Calculated properties

1. gas-phase dissociative ionization e⁻ + GeMe3(iPr) → GeMe3⁺ + iPr + 2 e⁻: CCSD(T)//ωB97X-D3(BJ) (remark: not checked against measurements) 0 K thermochemical limit for the reaction 9.58 eV
2. rutile TiO2 (P42/mnm), Al on Ti's site next to Mg on Ti's site, charge 0, spin 1/2, about C1 symmetry, nucleus: Ti with 6 O at 1.80 to 2.11 Å, 3.93 Å from the atom with the most spin: DD-PBE0 on HSE06 geometries (remark: a lower, rearranged state exists) isotropic hyperfine parameter a for ⁴⁷Ti -0.97 MHz, dipolar hyperfine constant T for ⁴⁷Ti (A∥ = a_iso + 2T) -0.31 MHz, atomic spin population (Voronoi partitioning) 0.000 electrons
3. InP (indium(III) phosphide) (No. 216), germanium on the indium sublattice at the In-core 30° Shockley partial dislocation, Burgers vector 1/6⟨112⟩, line along ⟨110⟩, glide plane (111), core structure: glide set, with its core atoms paired along the line, one defect per 16.7 Å of line: dielectric-dependent r2SCAN hybrid on r2SCAN geometries (remark: the same calculation in r2SCAN missed its lab check in Si; includes the potential of a charged line, which depends on the cell) E_b to the dislocation (q = +1, E_b > 0 attractive) 0.96 eV
4. grain-boundary diffusion of W along the Σ11 (113)[1-10] symmetric tilt boundary of fcc Rh: RPBE (remark: the same calculation in r2SCAN missed its lab check) substitutional tungsten energy relative to the most stable tungsten state there 0.00 eV, energy of substitutional W paired with an Rh-site vacancy, relative to the lowest-energy W state there 1.38 eV